Crystal  Space group  Case  Functional  Remark  Result  experiment
Ba3Tl2O6  I4/mmm, #139  -  r²SCAN  -  V/N 18.5 Å3/atom  -
Li2Lu2Pd2PbSi  R3m  -  PBEsol  without LO-TO splitting  maximum zone-center phonon frequency (no LO-TO splitting) 391 cm^-1  -
HfAu5Zn4  P4/mmm, #123  +2% biaxial strain in the (001) plane  r²SCAN  doubtful  E(ε) − E(0) 3.168 meV per atom  -
NaAlS2  R3m, #160  -  PET-MAD-S 1.6 (machine-learned potential)  -  frequency of the lowest Γ-point optical mode (negative values denote imaginary frequencies) 96.32 cm^-1  -
RbCrTeO6  P312, #149  at 5 GPa  PBEsol  -  dilatation ΔV/V -9.666 %  -
Zn2InSb2  I4/mmm, #139  -  r2SCAN+SOC  -  near-Fermi-level density of states (DOS, window half-width ≈ 0.2 eV) 0.310 states/eV per atom; E − E(P-3m1) 71.67 meV per atom  -
Co3Ni3Pt2  R3m, #160  -  PET-OMat-S (machine-learned potential)  -  ΔE_f 0.07 eV per atom  -
scotlandite (PbSO3)  -  -  TPSS  -  ΔE_f -1.28 eV per atom  PbSO3 (phase not stated): formation enthalpy -669.9 kJ/mol (298 K)
CsUO3Br  P21/m  +1% uniaxial strain along [010]  DD-r2SCANH  -  calculated electronic band gap 4.95 eV  -
MgPt8  I4/mmm, #139  -  LAK  -  near-Fermi-level density of states (DOS, window half-width ≈ 0.2 eV) 0.894 states/eV per atom  -
LaY2In3Se6  C2/c, #15  -  PET-OMat-S (machine-learned potential)  -  V/N 30.0 Å3/atom  -
CsCl-type CsBr  Pm-3m, #221  -2.4% biaxial strain in the (110) plane, other dimensions held  PBEsol  -  E(ε) − E(0) 6.038 meV per atom; average in-plane stress (σ_xx + σ_yy)/2 (tensile > 0) -1.086 GPa  -
ordered ZnSe0.2Te0.8  I-4, #82  -  PBEsol  -  orientationally averaged effective hole mass (harmonic average) 0.190 m_0; Voigt–Reuss–Hill shear modulus 24.99 GPa; E_VRH 64.82 GPa; elastic tensor component C11 80.99 GPa; elastic tensor component C12 36.27 GPa  -
AlPb2NbO6  Amm2, #38  -  r²SCAN  -  ΔE_f -2.40 eV per atom  -
Sn3HfSSe7  Cm, #8  +1% uniaxial strain along [010]  GW (G₀W₀@r2SCAN)  -  calculated smallest direct gap 1.105 eV  -
Gd3S2F4  I4/mmm, #139  -  WC  -  spin polarisation in the vicinity of the Fermi level -97.93 %; highest spin moment of any atom 6.715 μB  -